Simulation summary

O dangling bond (backed by one Si) with added OH near the interface of SiO2 on Si0.75Ge0.25(001) strained to Si, a-SiO2 side of interface 1, d = 5.4 Å
functional: r2SCAN
remark: one site in one model; the site was built around H, so may be tight; a lower structure may be missing; not checked against measurements
passivation ΔE referenced to molecular O2 and H2, midgap Fermi level of Si0.75Ge0.25, negative if exothermic: -0.75 eV
passivation energy ΔE_pass with H2O as precursor and 1/2 H2 as by-product (negative = exothermic), E_F at midgap of Si0.75Ge0.25: 1.73 eV